Compound, Case, Method, Remark, Result
missing O atom near the interface of a GeO₂ film on Ge(001), "1.9 Å into the amorphous GeO2 from interface 1, total charge 0, reaction: Ge-Ge + H2 → Ge-H + H-Ge", RPBE, one path at one site in one model; not checked against measurements, energy of the initial state relative to the neutral site alone and H2 in the gas 0.51 eV; energy of the transition state relative to the neutral site alone and H2 in the gas 2.46 eV; energy of the final state relative to the neutral site alone and H2 in the gas 1.12 eV
a regular Si-O bond near the interface of amorphous SiO2 on amorphous InGaZnO4, "0.1 Å into the amorphous InGaZnO4 from interface 2, total charge 0, reaction: Si-O + H2 → Si-H + H-O", r²SCAN, one path at one site in one model; an end point may not be fully relaxed; the path dips below its start; not checked against measurements, energy of the initial state relative to the neutral site alone and H2 in the gas 0.26 eV
regular Si-O bond near the interface of SiO2 on the polar faces of GaN, "1.3 Å into the amorphous SiO2 from interface 1, the Ga face, (0001), of GaN against SiO2, total charge 0, reaction: among the atoms of Si-O + H2, a step that breaks Ga-O and H-H and forms Ga-H and O-H", HSE, one path at one site in one model; not checked against measurements, energy of the initial state relative to the neutral site alone and H2 in the gas 0.06 eV; energy of the final state relative to the neutral site alone and H2 in the gas 0.17 eV
O-vacancy defect near the interface of an amorphous HfO₂ film on amorphous InGaZn₄O₇, "0.6 Å into the amorphous InGaZn4O7 from interface 1, total charge 0, reaction: the O vacancy + H2 → 2 H on its cations", RPBE, one path at one site in one model; the H2 is bound to the site; the reactants have a lower arrangement; not checked against measurements, energy of the initial state relative to the neutral site alone and H2 in the gas 1.88 eV